First-principles data

crystal	symmetry	method	result
ZrInAl	I41/amd, #141	DFT (r2SCAN)	Zr 4d contribution to N(EF) in states per eV per Zr atom 0.52; In 5s contribution to N(EF) in states per eV per In atom 0.007; In 5p contribution to N(EF) in states per eV per In atom 0.087; Al 3p contribution to N(EF) in states per eV per Al atom 0.10
Y2Sc3Sn4	P21/c, #14	DFT (r2SCAN)	Y 4d contribution to N(EF) in states per eV per Y atom 0.48; Sc 3d contribution to N(EF) in states per eV per Sc atom 0.72; Sn 5s contribution to N(EF) in states per eV per Sn atom 0.016; Sn 5p contribution to N(EF) in states per eV per Sn atom 0.24
MgTa6C3S6	C2/m, #12	DFT (r2SCAN)	Ta 5d contribution to N(EF) in states per eV per Ta atom 0.43; C 2p contribution to N(EF) in states per eV per C atom 0.053; S 3p contribution to N(EF) in states per eV per S atom 0.12
Ta3Nb2Al	Cmmm	DFT (r2SCAN)	Ta 5d contribution to N(EF) in states per eV per Ta atom 0.83; Nb 4d contribution to N(EF) in states per eV per Nb atom 0.77; Al 3p contribution to N(EF) in states per eV per Al atom 0.29
Ti2VC3	Immm, #71	DFT (r2SCAN)	Ti 3d contribution to N(EF) in states per eV per Ti atom 0.30; V 3d contribution to N(EF) in states per eV per V atom 0.90; C 2p contribution to N(EF) in states per eV per C atom 0.15
Fe5Rh4Ir	P4/mmm, #123	DFT (r2SCAN)	Fe 3d contribution to N(EF) in states per eV per Fe atom 1.29; Rh 4d contribution to N(EF) in states per eV per Rh atom 0.27; Ir 5d contribution to N(EF) in states per eV per Ir atom 0.23
Ca3Zn9Ge2	Immm, #71	DFT (r2SCAN)	Ca 3d contribution to N(EF) in states per eV per Ca atom 0.58; Zn 3d contribution to N(EF) in states per eV per Zn atom 0.009; Ge 4s contribution to N(EF) in states per eV per Ge atom 0.039; Ge 4p contribution to N(EF) in states per eV per Ge atom 0.41
YAgAl2	R-3m	DFT (r2SCAN)	Y 4d contribution to N(EF) in states per eV per Y atom 1.11; Ag 4d contribution to N(EF) in states per eV per Ag atom 0.073; Al 3p contribution to N(EF) in states per eV per Al atom 0.30
LaMg2Cu2Sn2	R-3m, #166	DFT (r2SCAN)	La 5d contribution to N(EF) in states per eV per La atom 0.78; La 4f contribution to N(EF) in states per eV per La atom 0.064; Cu 3d contribution to N(EF) in states per eV per Cu atom 0.049; Sn 5s contribution to N(EF) in states per eV per Sn atom 0.006; Sn 5p contribution to N(EF) in states per eV per Sn atom 0.13
KUAu2Sb2	P-3m1, #164	r²SCAN+rVV10	U 6d contribution to N(EF) in states per eV per U atom 0.32; U 5f contribution to N(EF) in states per eV per U atom 0.38; Au 5d contribution to N(EF) in states per eV per Au atom 0.038; Sb 5s contribution to N(EF) in states per eV per Sb atom 0.006; Sb 5p contribution to N(EF) in states per eV per Sb atom 0.14
MgCu3Si2	Immm, #71	DFT (r2SCAN)	Cu 3d contribution to N(EF) in states per eV per Cu atom 0.11; Si 3p contribution to N(EF) in states per eV per Si atom 0.47
pyrite-type iridium oxide	-	DFT (r2SCAN)	Ir 5d contribution to N(EF) in states per eV per Ir atom 0.80; O 2p contribution to N(EF) in states per eV per O atom 0.30
Nb2PtAu	I4/mmm	DFT (r2SCAN)	Nb 4d contribution to N(EF) in states per eV per Nb atom 0.79; Pt 5d contribution to N(EF) in states per eV per Pt atom 0.39; Au 5d contribution to N(EF) in states per eV per Au atom 0.18
ScNb4Te8	P63/mmc, #194	r²SCAN+rVV10	Sc 3d contribution to N(EF) in states per eV per Sc atom 0.30; Nb 4d contribution to N(EF) in states per eV per Nb atom 0.95; Te 5s contribution to N(EF) in states per eV per Te atom 0.008; Te 5p contribution to N(EF) in states per eV per Te atom 0.11
CaLa2PdPt2Sn3	Amm2, #38	DFT (r2SCAN)	Ca 3d contribution to N(EF) in states per eV per Ca atom 0.22; La 5d contribution to N(EF) in states per eV per La atom 0.45; La 4f contribution to N(EF) in states per eV per La atom 0.058; Pd 4d contribution to N(EF) in states per eV per Pd atom 0.17; Pt 5d contribution to N(EF) in states per eV per Pt atom 0.16; Sn 5s contribution to N(EF) in states per eV per Sn atom 0.037
La12ZnSn3	P4/mmm, #123	DFT (r2SCAN)	La 5d contribution to N(EF) in states per eV per La atom 1.32; La 4f contribution to N(EF) in states per eV per La atom 0.15; Zn 3d contribution to N(EF) in states per eV per Zn atom 0.013; Sn 5s contribution to N(EF) in states per eV per Sn atom 0.020; Sn 5p contribution to N(EF) in states per eV per Sn atom 0.38
BiNiSe	P213	DFT (r2SCAN)	Bi 6s contribution to N(EF) in states per eV per Bi atom 0.060; Bi 6p contribution to N(EF) in states per eV per Bi atom 0.21; Ni 3d contribution to N(EF) in states per eV per Ni atom 0.79; Se 4p contribution to N(EF) in states per eV per Se atom 0.36
La5Sb4As	I4/mmm	r²SCAN+rVV10	La 5d contribution to N(EF) in states per eV per La atom 0.056; La 4f contribution to N(EF) in states per eV per La atom 0.017; Sb 5s contribution to N(EF) in states per eV per Sb atom 0.00; Sb 5p contribution to N(EF) in states per eV per Sb atom 0.072; As 4s contribution to N(EF) in states per eV per As atom 0.00; As 4p contribution to N(EF) in states per eV per As atom 0.030
Sc4Mg3Au	P4/mmm, #123	DFT (r2SCAN)	Sc 3d contribution to N(EF) in states per eV per Sc atom 0.96; Au 5d contribution to N(EF) in states per eV per Au atom 0.078
La2Fe2Ni15	R-3m, #166	DFT (r2SCAN)	La 5d contribution to N(EF) in states per eV per La atom 0.35; La 4f contribution to N(EF) in states per eV per La atom 0.058; Fe 3d contribution to N(EF) in states per eV per Fe atom 0.65; Ni 3d contribution to N(EF) in states per eV per Ni atom 0.83
Y2PdAg	P4/mmm, #123	DFT (r2SCAN)	Y 4d contribution to N(EF) in states per eV per Y atom 0.86; Pd 4d contribution to N(EF) in states per eV per Pd atom 0.21; Ag 4d contribution to N(EF) in states per eV per Ag atom 0.076
Na2SrLaF8	I-4m2, #119	DFT (r2SCAN)	Sr 4d contribution to N(EF) in states per eV per Sr atom 0.019; La 5d contribution to N(EF) in states per eV per La atom 0.010; La 4f contribution to N(EF) in states per eV per La atom 0.027; F 2p contribution to N(EF) in states per eV per F atom 1.08
SrPd4Zn2Al	R-3m, #166	DFT (r2SCAN)	Sr 4d contribution to N(EF) in states per eV per Sr atom 0.70; Pd 4d contribution to N(EF) in states per eV per Pd atom 0.22; Zn 3d contribution to N(EF) in states per eV per Zn atom 0.012; Al 3p contribution to N(EF) in states per eV per Al atom 0.52
LaY2Pd9	R-3m, #166	DFT (r2SCAN)	La 5d contribution to N(EF) in states per eV per La atom 0.55; La 4f contribution to N(EF) in states per eV per La atom 0.042; Y 4d contribution to N(EF) in states per eV per Y atom 0.49; Pd 4d contribution to N(EF) in states per eV per Pd atom 0.31
LuPt2Cu3	R3m	DFT (r2SCAN)	Lu 5d contribution to N(EF) in states per eV per Lu atom 0.36; Lu 4f contribution to N(EF) in states per eV per Lu atom 0.002; Pt 5d contribution to N(EF) in states per eV per Pt atom 0.20; Cu 3d contribution to N(EF) in states per eV per Cu atom 0.083
ordered Ni3Sn0.5Ge0.5	P-6m2, #187	DFT (r2SCAN)	Ni 3d contribution to N(EF) in states per eV per Ni atom 0.56; Sn 5s contribution to N(EF) in states per eV per Sn atom 0.048; Sn 5p contribution to N(EF) in states per eV per Sn atom 0.19; Ge 4s contribution to N(EF) in states per eV per Ge atom 0.043; Ge 4p contribution to N(EF) in states per eV per Ge atom 0.25
Y3MgFe	C2/m, #12	DFT (r2SCAN)	Y 4d contribution to N(EF) in states per eV per Y atom 0.90; Fe 3d contribution to N(EF) in states per eV per Fe atom 0.39
LaMg3Ag2	P6/mmm	DFT (r2SCAN)	La 5d contribution to N(EF) in states per eV per La atom 1.61; La 4f contribution to N(EF) in states per eV per La atom 0.15; Ag 4d contribution to N(EF) in states per eV per Ag atom 0.038
Pd12SiBi3	P4/mmm, #123	DFT (r2SCAN)	Pd 4d contribution to N(EF) in states per eV per Pd atom 0.52; Si 3p contribution to N(EF) in states per eV per Si atom 0.38; Bi 6s contribution to N(EF) in states per eV per Bi atom 0.058; Bi 6p contribution to N(EF) in states per eV per Bi atom 1.02
Mg2In2Bi3	P-1	r²SCAN+rVV10	In 5s contribution to N(EF) in states per eV per In atom 0.15; In 5p contribution to N(EF) in states per eV per In atom 0.18; Bi 6s contribution to N(EF) in states per eV per Bi atom 0.023; Bi 6p contribution to N(EF) in states per eV per Bi atom 0.32
MgPd2Al9	I41/amd, #141	DFT (r2SCAN)	Pd 4d contribution to N(EF) in states per eV per Pd atom 0.12; Al 3p contribution to N(EF) in states per eV per Al atom 0.18
LaRu2P	Cmcm	DFT (r2SCAN)	La 5d contribution to N(EF) in states per eV per La atom 0.28; La 4f contribution to N(EF) in states per eV per La atom 0.062; Ru 4d contribution to N(EF) in states per eV per Ru atom 0.53; P 3p contribution to N(EF) in states per eV per P atom 0.14